compound & case & theory & remark & result \\
\hline
hydroxylated α-cristobalite SiO2(101) (single silanols, 4.9 OH/nm²) & Sb atom (in C6H19N3Sb; bonded to 3 N, and to O of the surface) of reacted Sb(NMe2)3 (turned into C6H19N3Sb (with H from the slab, on O)), θ = 0.61 nm⁻² & PBEsol ΔSCF on r2SCAN+rVV10 geometries & not checked against measurements; other products may be lower; less sure, as electrons probably drifted into a level that the hole pulls down & core-level Sb 3d5/2 binding-energy shift (relative to Sb bonded to 3 N in gaseous Sb(NMe2)3) 0.52 eV \\
clean Cu(111) & Sb atom (bonded to 3 C, and to 3 Cu of the surface) of intact adsorbed SbMe3, θ = 1.14 nm⁻² & PBEsol ΔSCF on r2SCAN+rVV10 geometries & not checked against measurements & core-level Sb 3d5/2 binding-energy shift (relative to Sb bonded to 3 C in gaseous SbMe3, after adding the adsorbate-free surface's work function) -0.49 eV \\